DFT results

Q: What does PBEsol give for Lu2ZrN3 (space group P-3m1) (on the lattice of Y2ZrN3)?
A: The (ρλ)_c is 33.97 10⁻¹⁶ Ω m².

Task: estimate the r2SCAN+D3(BJ) result for In4Se3S (space group R3m).
Answer: a-axis lattice constant 3.985 Å, lattice parameter c 50.14 Å, crystal density 5.261 g/cm3, mean NN distance 2.613 Å, shortest center-to-vertex distance in the S coordination polyhedron 2.550 Å and maximum first-shell S–neighbour separation r<sub>max</sub> 2.550 Å

Task: estimate the PET-OMAD-S (machine-learned potential) result for rhombohedral Al<sub>4</sub>PAs<sub>2</sub>Sb (space group R3m, #160).
Answer: elastic modulus C<sub>44</sub> 30.29 GPa, ν<sub>H</sub> 0.282, Vickers hardness predicted by an empirical model 5.024 GPa, longitudinal sound velocity v<sub>l</sub> (polycrystalline) 5.517 km/s, transverse elastic wave velocity in the polycrystal 3.039 km/s and Debye temperature derived from elastic moduli 351.3 K

Q: What does HSE06 give for orthorhombic CdZnLa<sub>3</sub> (space group Cmcm, #63)?
A: The DOS within ~0.4 eV of E<sub>F</sub> is 0.892 states/eV per atom, the G<sub>VRH</sub> is 21.69 GPa, the polycrystalline Young's modulus (Hill) is 54.29 GPa, the largest normal-mode wavenumber at the simulation cell's Brillouin-zone center is 135.2 cm-1, the enthalpy of mixing ΔH<sub>mix</sub> from the I4/mmm end members La<sub>3</sub>Zn<sub>2</sub> and La<sub>3</sub>Cd<sub>2</sub> is 14.04 meV/atom and the ν<sub>H</sub> is 0.252.

Q: What does r2SCAN give for 21R-silicon carbide (space group R3m, #160) (under uniaxial strain of +1.2% in the [1-100] direction)?
A: The ΔE vs. the undeformed cell is 2.271 meV/atom and the longitudinal stress in uniaxial tension (+) or compression (−) is 5.853 GPa.

Task: estimate the PBEsol result for HfGaSb (space group P4/nmm).
Answer: DOS within ~0.4 eV of E<sub>F</sub> 0.692 states/eV per atom and largest normal-mode wavenumber at the simulation cell's Brillouin-zone center 185.6 cm-1

Task: estimate the HLE16 result for tetragonal diindium pentatelluride (space group I4/m, #87) (-3% (001) biaxial strain).
Answer: mean clamped-ion dielectric constant 10.94 and direction-averaged n(0) 3.307

Task: estimate the r2SCAN result for K2YTlI6 (space group R3).
Answer: V/N 48 Å3/atom